Simulation summary

Formula; Case; Functional; Remark; Result
amorphous-phase Ga2O3; "O atom (bonded to 3 Ga; 3.76 Å from the defect) at an O vacancy (charge 0; the missing O was bonded to 4 Ga; nearest metals Ga at 2.0 Å, Ga at 2.1 Å, Ga at 2.3 Å, Ga at 2.3 Å and Ga at 3.1 Å)"; LAK on r2SCAN geometries; "such values missed their lab check; a learned potential made the glass"; ¹⁷O quadrupolar coupling constant C_Q 4.51 MHz
melt-quenched amorphous InGaZnO4 (quench rate 3 K/ps); "O atom (bonded to 2 Ga and 1 Zn; to 1 In, 2 Ga and 1 Zn without the defect; 2.53 Å from the defect) at an O vacancy (charge +2; the missing O was bonded to 1 Ga and 2 Zn; nearest metals Zn at 2.1 Å, Ga at 2.1 Å, Zn at 2.9 Å, In at 2.9 Å and Ga at 3.1 Å)"; r²SCAN; "such values missed their lab check; a learned potential made the glass; includes a lasting rearrangement of the glass"; "¹⁷O quadrupolar coupling constant C_Q 6.56 MHz; ηQ 0.50"
amorphous In-Ga oxide (In:Ga = 3:1); "O atom (bonded to 2 In and 1 Ga; to 3 In and 1 Ga without the defect; 3.50 Å from the defect) at interstitial H (charge +1; as a hydroxyl; nearest metals Ga at 2.5 Å, In at 2.5 Å, Ga at 2.7 Å, In at 2.7 Å and Ga at 3.0 Å)"; r²SCAN; "such values missed their lab check; a learned potential made the glass; includes a lasting rearrangement of the glass"; "¹⁷O quadrupolar coupling constant C_Q 4.73 MHz; ηQ 0.65"
amorphous Ga-Zn-O with Ga:Zn = 1:1; "O atom (bonded to 2 Ga and 1 Zn; 2.91 Å from the defect) at an O vacancy (charge 0; the missing O was bonded to 1 Ga and 2 Zn; nearest metals Ga at 1.5 Å, Zn at 1.8 Å, Zn at 2.1 Å, Ga at 2.8 Å and Ga at 3.3 Å)"; LAK on r2SCAN geometries; "such values missed their lab check; a learned potential made the glass; the sign means little, as η is near 1"; ¹⁷O quadrupolar coupling constant C_Q 4.04 MHz
amorphous In-Ga-O with In:Ga = 1:2; "O atom (bonded to 1 In and 2 Ga; 2.85 Å from the defect) at interstitial H (charge -1; as H on metal; nearest metals Ga at 1.5 Å, Ga at 2.8 Å, Ga at 3.0 Å, Ga at 3.3 Å and In at 3.4 Å)"; r²SCAN; "such values missed their lab check; a learned potential made the glass; usually not the lowest form at this charge"; "¹⁷O quadrupolar coupling constant C_Q 4.94 MHz; ηQ 0.35"
amorphous In-Ga-Zn oxide (In:Ga:Zn = 1:3:6); "O atom (bonded to 2 Ga and 1 Zn; 3.67 Å from the defect) at interstitial H (charge -1; as a hydroxyl; nearest metals Zn at 2.3 Å, Zn at 2.4 Å, Ga at 2.6 Å, Zn at 2.6 Å and In at 3.0 Å)"; r²SCAN; "such values missed their lab check; a learned potential made the glass; metals trap two of the electrons, and in HSE06 such forms are almost never as stable as charge +1; includes a lasting rearrangement of the glass"; "¹⁷O quadrupolar coupling constant C_Q 5.21 MHz; ηQ 0.62"
amorphous In-Ga-O with In:Ga = 2:1; "O atom (of a hydroxyl; neighbours In at 2.18 Å (which has 4 O), In at 2.23 Å (6 O), In at 2.32 Å (7 O); H at 0.980 Å; 0.98 Å from the defect) at interstitial H (charge -1; as a hydroxyl; nearest metals In at 2.6 Å, In at 2.8 Å, In at 2.8 Å, In at 2.8 Å and Ga at 2.8 Å)"; r²SCAN; "such values missed their lab check; a learned potential made the glass; metals trap two of the electrons, and in HSE06 such forms are almost never as stable as charge +1; includes a lasting rearrangement of the glass"; "¹⁷O quadrupolar coupling constant C_Q -5.81 MHz; ηQ 0.61"
amorphous In-Zn oxide (In:Zn = 5:1); O atom (bonded to 4 In at 2.08 to 2.33 Å), defect-free, quenched sample 4; r²SCAN; "such values missed their lab check; a learned potential made the glass"; "¹⁷O quadrupolar coupling constant C_Q 1.93 MHz; ηQ 0.54"
amorphous In-Ga-Zn-O (In:Ga:Zn = 4:1:1); "O atom (bonded to 4 In; 3.39 Å from the defect) at an O vacancy (charge +2; the missing O was bonded to 4 In; nearest metals In at 2.0 Å, In at 2.6 Å, In at 2.6 Å, In at 2.7 Å and In at 3.6 Å)"; LAK on r2SCAN geometries; "such values missed their lab check; a learned potential made the glass; includes a lasting rearrangement of the glass"; ¹⁷O quadrupolar coupling constant C_Q -2.12 MHz
amorphous In-Ga-Zn-O (In:Ga:Zn = 10:1:1); "O atom (bonded to 2 In and 1 Zn; 3.71 Å from the defect) at an O vacancy (charge +2; the missing O was bonded to 4 In; nearest metals In at 2.0 Å, In at 2.2 Å, In at 2.3 Å, In at 2.3 Å and Ga at 3.4 Å)"; LAK on r2SCAN geometries; "such values missed their lab check; a learned potential made the glass"; ¹⁷O quadrupolar coupling constant C_Q 5.67 MHz
amorphous In-Zn oxide (In:Zn = 2:1); "O atom (bonded to 2 In and 2 Zn; 3.18 Å from the defect) at an O vacancy with one H 2.5 Å away (charge -1; as H on metal; the missing O was bonded to 4 In; the metals nearest to the vacant site are In at 1.6 Å, In at 1.9 Å, In at 2.4 Å, In at 2.6 Å and Zn at 3.6 Å)"; LAK on r2SCAN geometries; "such values missed their lab check; a learned potential made the glass; it may ionize in a larger cell; metals trap two of the electrons, and in HSE06 such forms are almost never as stable as charge +1"; ¹⁷O quadrupolar coupling constant C_Q 1.06 MHz
amorphous Ga-Zn oxide (Ga:Zn = 5:1); "O atom (bonded to 2 Ga and 1 Zn; 1.44 Å from the defect) at interstitial H (charge -1; as a hydroxyl; nearest metals Ga at 2.3 Å, Ga at 2.4 Å, Ga at 2.6 Å, Ga at 2.7 Å and Zn at 3.1 Å)"; r²SCAN; "such values missed their lab check; a learned potential made the glass; metals trap two of the electrons"; "¹⁷O quadrupolar coupling constant C_Q -6.12 MHz; ηQ 0.24"
amorphous In-Ga-Zn-O (In:Ga:Zn = 2:3:1); O atom (bonded to 2 Ga at 1.77 to 1.82 Å), defect-free, quenched sample 7; HSE06 on r2SCAN geometries; "such values missed their lab check; a learned potential made the glass"; ¹⁷O quadrupolar coupling constant C_Q 5.55 MHz
amorphous In-Ga-O with In:Ga = 1:5; "O atom (bonded to 2 In and 1 Ga; 2.90 Å from the defect) at an O vacancy holding two H (charge +2; as one H on metal and a hydroxyl; the missing O was bonded to 1 In and 2 Ga; nearest metals Ga at 1.8 Å, Ga at 1.9 Å, In at 2.5 Å, Ga at 3.2 Å and Ga at 3.6 Å)"; HSE06 on r2SCAN geometries; "such values missed their lab check; a learned potential made the glass; the sign means little, as η is near 1"; ¹⁷O quadrupolar coupling constant C_Q 5.05 MHz
amorphous Ga-Zn-O with Ga:Zn = 2:1; "O atom (neighbours Zn at 1.90 Å (which has 4 O), Zn at 1.92 Å (4 O), Zn at 2.02 Å (5 O), Zn at 2.16 Å (5 O); 3.2 Å from the defect) at interstitial H (charge -1; as H on metal; nearest metals Zn at 1.7 Å, Ga at 1.7 Å, Ga at 3.2 Å, Ga at 3.3 Å and Ga at 3.4 Å)"; LAK on r2SCAN geometries; "such values missed their lab check; a learned potential made the glass; usually not the lowest form at this charge; includes a lasting rearrangement of the glass"; "¹⁷O quadrupolar coupling constant C_Q 2.32 MHz; ηQ 0.19"
amorphous Ga-Zn-O with Ga:Zn = 1:2; "O atom (bonded to 2 Ga and 2 Zn; 2.91 Å from the defect) at an O vacancy holding two H (charge +2; as one H on metal and a hydroxyl; the missing O was bonded to 2 Ga and 1 Zn; nearest metals Ga at 1.9 Å, Ga at 1.9 Å, Ga at 2.9 Å, Zn at 3.0 Å and Zn at 3.3 Å)"; r²SCAN; "such values missed their lab check; a learned potential made the glass"; "¹⁷O quadrupolar coupling constant C_Q 2.53 MHz; ηQ 0.68"